At the transition-state theory on r2SCAN on r2SCAN+rVV10 geometries level, one HCl molecule in GeS2 glass (remark: not checked against measurements; a learned potential made the glass; may hold only below about 10^4 Pa; for the intact gas, which may also react with the glass; may be too low, as a cell with no path isn't counted; uncertain by an order of magnitude or more; a real film may be far more permeable; in some cells the top is approximate, as no saddle converged) shows a 4-cell median of log₁₀ permeability at 25 °C in the dilute limit, with permeability in mol·m/(m²·s·Pa) of -26.6.
At the transition-state theory on r2SCAN+rVV10 level, one Cl2 molecule in methylated silica glass (SiCOH) with equal numbers of methyl groups and Si atoms (simulation cell Si22C22O33H66) (bottleneck geometry for a single cell: centre to nearest atom of the empty glass 1.09 Å, shortest guest–glass separation Cl···H 2.66 Å) (remark: not checked against measurements; the glass is a bond-switching model; for the intact gas, which may also react with the glass; a lower path may be missing; uncertain by an order of magnitude or more; a real film may be far more permeable) shows a log10 permeability coefficient (mol m⁻¹ s⁻¹ Pa⁻¹) for that cell at 25 °C, dilute gas of -32.9, a log10 permeability coefficient (mol m⁻¹ s⁻¹ Pa⁻¹) for that cell at 200 °C, dilute gas of -26.5 and a log10 permeability coefficient (mol m⁻¹ s⁻¹ Pa⁻¹) for that cell at 400 °C, dilute gas of -23.2.
According to transition-state theory on PBE0-D3(BJ) on r2SCAN+rVV10 geometries, one He atom in Si40O70 model of amorphous SiOₓ with x = 1.75 (remark: not checked against measurements; the glass is a bond-switching model; uncertain by an order of magnitude or more; a real film may be far more permeable) has a 5-cell median of log₁₀ permeability at 25 °C in the dilute limit, with permeability in mol·m/(m²·s·Pa) of -17.3, a 5-cell median of log₁₀ permeability at 200 °C in the dilute limit, with permeability in mol·m/(m²·s·Pa) of -15.8, a 5-cell median of log₁₀ permeability at 400 °C in the dilute limit, with permeability in mol·m/(m²·s·Pa) of -15.0 and a 5-cell median of log₁₀ permeability at 900 °C in the dilute limit, with permeability in mol·m/(m²·s·Pa) of -14.2.
According to transition-state theory on r2SCAN+rVV10, one HF molecule in amorphous As2Se3 (at one cell's bottleneck, centred 2.06 Å from the nearest atom of the undisturbed glass, closest contact H to Se 2.03 Å) (remark: not checked against measurements; a learned potential made the glass; may hold only below about 10^3 Pa; a lower path may be missing; uncertain by an order of magnitude or more; a real film may be far more permeable) has a log10 permeability coefficient (mol m⁻¹ s⁻¹ Pa⁻¹) for that cell at 25 °C, dilute gas of -20.3.
According to transition-state theory on r2SCAN+rVV10, one NO molecule in porous organosilica glass (SiCOH) with Me/Si = 2/3 (simulation cell: Si27C18O45H54) (bottleneck geometry for a single cell: centre to nearest atom of the empty glass 2.66 Å, shortest guest–glass separation N···H 2.71 Å) (remark: not checked against measurements; the glass is a bond-switching model; the search can miss sites where the gas takes an electron or reacts; the top is approximate, as no saddle converged; uncertain by an order of magnitude or more; a real film may be far more permeable) has a log10 permeability coefficient (mol m⁻¹ s⁻¹ Pa⁻¹) for that cell at 25 °C, dilute gas of -10.6, a log10 permeability coefficient (mol m⁻¹ s⁻¹ Pa⁻¹) for that cell at 200 °C, dilute gas of -11.5 and a log10 permeability coefficient (mol m⁻¹ s⁻¹ Pa⁻¹) for that cell at 400 °C, dilute gas of -11.8.
At the transition-state theory on r2SCAN+rVV10 level, one Kr atom in amorphous Al2SiO5 (remark: not checked against measurements; a learned potential made the glass; uncertain by an order of magnitude or more; a real film may be far more permeable; in some cells one of the path's saddles is unconfirmed, so the barrier may be too low) shows a 5-cell median of log₁₀ permeability at 25 °C in the dilute limit, with permeability in mol·m/(m²·s·Pa) of -75.3, a 5-cell median of log₁₀ permeability at 200 °C in the dilute limit, with permeability in mol·m/(m²·s·Pa) of -52.9, a 5-cell median of log₁₀ permeability at 400 °C in the dilute limit, with permeability in mol·m/(m²·s·Pa) of -41.5 and a 5-cell median of log₁₀ permeability at 900 °C in the dilute limit, with permeability in mol·m/(m²·s·Pa) of -30.0.